Calculated properties

rev-vdW-DF2 gives an ordered monolayer of the carboxylic acid C13H26O2 (R-COOH → RCOO* + ½ H2, R = dodecyl) on bare Cu(100) (5.26 molecules per nm², 2 per cell) (remark: this kind of calculation missed its lab check) a monolayer thickness (from the uncoated surface's top atom to the molecules', not counting H) of 15.9 Å.
rev-vdW-DF2 gives an ordered monolayer of the thiol C10H5F17S (R-SH → RS* + H*, R = 1H,1H,2H,2H-perfluorodecyl, H* on a surface anion) on bare (101) surface of anatase TiO₂ (molecules packed at 2.58 per nm², 1 to a cell) (remark: this kind of calculation missed its lab check; protons moved, so the layer isn't quite the equation's product) a monolayer thickness (from the uncoated surface's top atom to the molecules', not counting H) of 10.9 Å.